{"formula": "Pb2Cd2Sn4Te3S5", "sg": "Cm", "xc": "HSE06", "remark": "doubtful: it includes the strain energy of another functional's geometry", "energy of mixing from PbCdSn2Te4 and PbCdSn2S4 in the Imma structure [meV/atom]": 8.989}